DFT results

PBE gives Ni_Mo in C15 Mo₂Zr (Fd3̄m, cubic) (1 in 16) (remark: doubtful: it includes the strain energy of another functional's geometry) a substitution energy of 0.30 eV.
PET-OMat-S+D3(BJ) (machine-learned potential) predicts that S_Sb in In₃P₂Sb (P3m1, trigonal) (1 in 4) has a substitution energy of -1.21 eV.
SevenNet-0 (machine-learned potential) predicts that Hf substituting for Zr in C15 ZrV2 (Fd-3m) (1 in 8) has a substitution energy of -0.14 eV.
vdW-DF predicts that Cl_S in Al₂CdS₄ (I4₁/amd, tetragonal) (1 in 16) (remark: doubtful: it includes the strain energy of another functional's geometry) has a substitution energy of 1.05 eV.
r2SCAN+D3(BJ) predicts that Bi substituting for Ti in TiNb2N3 (P21/m) (1 in 4) (remark: doubtful: it includes the strain energy of another functional's geometry) has a substitution energy of 8.08 eV.
optB86b-vdW predicts that As substituting for Ge (next to 1 C) in Ge3Si2C (Cm) (1 in 18) (remark: doubtful: it includes the strain energy of another functional's geometry) has a substitution energy of 0.50 eV.
PBE predicts that Mg substituting for Zn (next to 5 Pt and 1 Zn) in Pt3Zn3Ge2 (Pm) (1 in 12) (remark: doubtful: it includes the strain energy of another functional's geometry) has a substitution energy of -0.41 eV.
r²SCAN predicts that Ta_Ti (site 2 of 6) in ordered Zr₀.₄Ti₀.₆ (Cm, monoclinic) (1 in 18) (remark: doubtful: it includes the strain energy of another functional's geometry) has a substitution energy of 0.28 eV.
PET-MAD-S 1.6 (machine-learned potential) gives Bi_Cd (site 2 of 2) in CdTe (C2, monoclinic) (under -1.5% of biaxial strain in the (10-10) plane, 1 in 12) a substitution energy of 1.27 eV.
PBE+D3(BJ) predicts that P_S (site 2 of 3) in WNbS₃Se (P3m1, trigonal) (1 in 12) has a substitution energy of 1.79 eV.
PBE predicts that S substituting for Br in KBr (R-3m) (under -2.4% of biaxial strain in the (111) plane, 1 in 16) has a substitution energy of 3.13 eV.
MACE-MPA-0 (machine-learned potential) predicts that P substituting for Se (site 2 of 2) in Al4TeSe2S (P3m1) (1 in 8) (remark: doubtful: it includes the strain energy of another functional's geometry) has a substitution energy of 1.28 eV.